DFT results

We ran r2SCAN with spin–orbit coupling on half-Heusler HfIrSb (F-43m, no. 216) and found that its spin-orbit split-off energy is 0.57 eV, its spin-splitting energy ΔE (VB) is 22 meV and its spin splitting of the conduction band is 0.00 meV.